Simulation summary

[MS0] Ti3TaTl2C2 (P3m1, #156), P = 4.5 GPa: density of states within about 0.2 eV of the Fermi level = 0.343 states/eV per atom
[r2SCAN] rock-salt chromium monocarbide, -2% (001) biaxial strain (remark: doubtful): magnetic moment = 0.9 μB per atom
[HISS] BaBi2S6 (P-31m, #162): calculated band gap = 1.1 eV
[evGW0@r2SCAN] 8H-silicon carbide (P63mc, #186), +5.4% shear, axes [11-20] and [1-100]: calculated band gap = 2.1 eV; vs experiment: unstrained SiC (8H, P63mc): band gap 2.86 eV (indirect, exciton gap)
[r2SCAN] TlAgPtF6 (P312, #149): calculated band gap = 2.1 eV
[PBEsol+SOC] URhIn (P-62m), +1.5% biaxial strain in the (0001) plane: density of states within about 0.2 eV of the Fermi level = 1.896 states/eV per atom, largest spin moment on one atom = 1.418 μB, largest orbital moment on one atom, in size = 2.004 μB
[r2SCAN] ordered Ta0.4Nb0.6 (I4/mmm, #139): elastic constant C33 = 266.3 GPa, elastic constant C44 = 37.88 GPa, Poisson's ratio (Hill average) = 0.385, longitudinal speed of sound in a polycrystal = 4.586 km/s, transverse speed of sound in a polycrystal = 1.983 km/s, elastic Debye temperature = 254.3 K; vs experiment: Ta0.4Nb0.6 (alloy, Im-3m): Debye temperature 260 K
[r2SCAN] Y5Lu3Sb8 (R-3m): density = 6.884 g/cm³, mean distance to the nearest neighbour = 3.071 Å, lattice constant a = 8.720 Å, lattice constant c = 21.36 Å, mean distance from the Lu site to its 6 nearest neighbours = 3.059 Å